DFT results

Formula	Method	Remark	Reaction energy (each species adsorbed separately) [eV]
surface reaction H2O* + I* ⟶ HI* + OH* on the Al/Co-terminated CoAl(110) slab	r2SCAN+rVV10//rev-vdW-DF2	not checked against measurements; the slab's lower magnetic state isn't used	1.02